Computed values

monoclinic HfO₂ (-111) surface after fluorination (18.3 × 10¹⁴ F atoms/cm²), surface Hf atom (bonded to 4 O and 4 F; 2.4 Å below the adsorbate-free surface's top heavy atom; one of 3 alike) beside intact adsorbed Sn(NMe2)4, coverage = 0.76/nm2 by r2SCAN ΔSCF on r2SCAN+rVV10 geometries (remark: its lab check passed, but had no case like this; the surface is metastable, as it has a lower form; a bond of the surface opens; less sure for a transition metal in a compound) -> XPS chemical shift of Hf 4f7/2 from the substrate component 0.81 eV, Hf 4f7/2 core-level shift excluding final-state screening, relative to the same line of the substrate 0.66 eV, Hf 4f7/2 final-state shift vs. the substrate line 0.15 eV